Calculated properties

Crystal; System; Method; Highest Hirshfeld spin population on one methyl ligand; Hirshfeld spin population on the tetrahydrofuran ligand
gaseous BMe3(thf)⁺; doublet, cation of: trimethyl(tetrahydrofuran)boron; ωB97X-D3(BJ); 0.73; 0.05